We ran r²SCAN on ZnInCrSe4 (Imma) (T = 300 K) and found that its lattice thermal conductivity is 4.6 W/(m K), its isotopically pure lattice thermal conductivity is 4.7 W/(m K), its lattice thermal conductivity in 100 nm grains is 2.4 W/(m K), its lattice thermal diffusivity is 2.7 mm²/s, its isochoric heat capacity is 1.72 MJ/(m³ K) and its heat capacity weighted anharmonic linewidth percent of frequency is 1.7.

When YCrS3 (Pnma) (T = 300 K) is calculated with r²SCAN, the lattice thermal conductivity (a) is 3.8 W/(m K), the lattice thermal conductivity (b) is 2.7 W/(m K) and the lattice thermal conductivity (c) is 2.4 W/(m K).

When NiMn2O4 (Imma) (at 600 K) is calculated with r²SCAN+U, the lattice thermal conductivity (a) is 10 W/(m K), the lattice thermal conductivity (b) is 8.1 W/(m K) and the lattice thermal conductivity (c) is 8.2 W/(m K).

We ran r²SCAN on ordered Sn0.75Ge0.25O2 (Immm) (T = 300 K) and found that its lattice thermal conductivity is 27 W/(m K), its isotopically pure lattice thermal conductivity is 28 W/(m K), its lattice thermal conductivity in 100 nm grains is 15 W/(m K), its lattice thermal diffusivity is 10 mm²/s, its isochoric heat capacity is 2.66 MJ/(m³ K) and its heat capacity weighted anharmonic linewidth percent of frequency is 1.0.

When BaGeTeO6 (P-31c) (T = 600 K) is calculated with r²SCAN, the lattice thermal conductivity is 4.0 W/(m K), the isotopically pure lattice thermal conductivity is 4.1 W/(m K), the lattice thermal conductivity in 100 nm grains is 3.3 W/(m K), the lattice thermal diffusivity is 1.6 mm²/s, the isochoric heat capacity is 2.58 MJ/(m³ K) and the heat capacity weighted anharmonic linewidth percent of frequency is 2.5.

When MnPdO4 (C2/m) (at 600 K) is calculated with r²SCAN+U+rVV10, the lattice thermal conductivity (a) is 18 W/(m K), the lattice thermal conductivity (b) is 83 W/(m K) and the lattice thermal conductivity (c) is 63 W/(m K).

When CaAlGeF (P4/nmm) (at 300 K) is calculated with r²SCAN, the lattice thermal conductivity (a) is 6.8 W/(m K), the lattice thermal conductivity (b) is 6.8 W/(m K) and the lattice thermal conductivity (c) is 2.8 W/(m K).

We ran r²SCAN+rVV10 on InAsSe (Pnma) (at 600 K) and found that its lattice thermal conductivity is 2.4 W/(m K), its isotopically pure lattice thermal conductivity is 2.4 W/(m K), its lattice thermal conductivity in 100 nm grains is 1.8 W/(m K), its lattice thermal diffusivity is 1.6 mm²/s, its isochoric heat capacity is 1.53 MJ/(m³ K) and its heat capacity weighted anharmonic linewidth percent of frequency is 3.3.